First-principles data

hydroxylated monoclinic ZrO2 (-111) with a bridging OH density of 4.5 nm⁻², reaction O-H* + Sn(NMe2)4 → O-Sn(NMe2)3* + HNMe2 (first ligand exchange), 1.33 nm² cell by r²SCAN+rVV10 → length of the new Sn-O bond in the product 2.01 Å